Calculated properties

PdNiGe2Si2 in R-3m, on the lattice of CoNiGe2Si2 by SevenNet-0 (machine-learned potential) (remark: without LO-TO splitting) → maximum zone-center phonon frequency (no LO-TO splitting) 362 cm^-1
CS14 in R-3m, at 1.5 GPa by BEEF-vdW (remark: without LO-TO splitting) → maximum zone-center phonon frequency (no LO-TO splitting) 1521 cm^-1
zinc cyanamide in I-42d, at 6 GPa by HSE06 hybrid DFT (remark: without LO-TO splitting) → maximum zone-center phonon frequency (no LO-TO splitting) 2180 cm^-1
Mg3Zn3Se5Te in P3m1 by PET-OMAD-S (machine-learned potential) (remark: without LO-TO splitting) → maximum zone-center phonon frequency (no LO-TO splitting) 317 cm^-1
Ga2Al2B3P7 in I-4m2 by GGA-PBEsol (remark: without LO-TO splitting) → maximum zone-center phonon frequency (no LO-TO splitting) 667 cm^-1
AgCuC2 in C2/m by r2SCAN meta-GGA (remark: without LO-TO splitting) → maximum zone-center phonon frequency (no LO-TO splitting) 514 cm^-1
BeAg2TiS4 in I-42m, -1% uniaxial strain along [100] by HSE06 hybrid DFT (remark: without LO-TO splitting) → maximum zone-center phonon frequency (no LO-TO splitting) 489 cm^-1
Au2In2BiSb in P-4m2, +1% biaxial strain in the (001) plane by r2SCAN meta-GGA (remark: without LO-TO splitting) → maximum zone-center phonon frequency (no LO-TO splitting) 128 cm^-1
TiAg in Pmma by PET-OMat-S (machine-learned potential) (remark: without LO-TO splitting) → maximum zone-center phonon frequency (no LO-TO splitting) 201 cm^-1
La2SnSe4 in C2/m by r2SCAN meta-GGA (remark: without LO-TO splitting) → maximum zone-center phonon frequency (no LO-TO splitting) 171 cm^-1
TlSe-type In0.5Ga0.5Se by PET-OMAD-S (machine-learned potential) (remark: without LO-TO splitting) → maximum zone-center phonon frequency (no LO-TO splitting) 266 cm^-1
ScAg2Zn in Fm-3m by optB88-vdW (remark: without LO-TO splitting) → maximum zone-center phonon frequency (no LO-TO splitting) 215 cm^-1
ordered Mg0.25Hg0.75S0.5Te0.5 in R3m, -1% biaxial strain in the (0001) plane by MACE-MPA-0 (machine-learned potential) (remark: without LO-TO splitting) → maximum zone-center phonon frequency (no LO-TO splitting) 258 cm^-1
Sc6AlN7 in Immm, +0.8% biaxial strain in the (001) plane by PET-OMAD-S (machine-learned potential) (remark: without LO-TO splitting) → maximum zone-center phonon frequency (no LO-TO splitting) 690 cm^-1
Na2KAt3 in P-3m1 by r2SCAN meta-GGA (remark: without LO-TO splitting) → maximum zone-center phonon frequency (no LO-TO splitting) 152 cm^-1
Ga2B4As3Sb3 in P3m1 by GGA-PBEsol (remark: without LO-TO splitting) → maximum zone-center phonon frequency (no LO-TO splitting) 644 cm^-1
Pb4MgS5 in R-3m by GGA-PBEsol (remark: without LO-TO splitting) → maximum zone-center phonon frequency (no LO-TO splitting) 276 cm^-1
SrSiNb2O8 in C2/m by HSE06 hybrid DFT (remark: without LO-TO splitting) → maximum zone-center phonon frequency (no LO-TO splitting) 976 cm^-1
CsZnSb in F-43m by GGA-PBEsol (remark: without LO-TO splitting) → maximum zone-center phonon frequency (no LO-TO splitting) 108 cm^-1
CsScCdF6 in P312 by HSE06 hybrid DFT (remark: without LO-TO splitting) → maximum zone-center phonon frequency (no LO-TO splitting) 480 cm^-1
CaCuP in P63/mmc by r2SCAN meta-GGA (remark: without LO-TO splitting) → maximum zone-center phonon frequency (no LO-TO splitting) 300 cm^-1
FeNbVO6 in P1 by GGA-PBEsol (remark: without LO-TO splitting) → maximum zone-center phonon frequency (no LO-TO splitting) 783 cm^-1
V2TiMoSi4 in Pm by MACE-MPA-0 (machine-learned potential) (remark: without LO-TO splitting) → maximum zone-center phonon frequency (no LO-TO splitting) 414 cm^-1
TiPtS3Se in P3m1 by r2SCAN+D3(BJ) (remark: without LO-TO splitting) → maximum zone-center phonon frequency (no LO-TO splitting) 381 cm^-1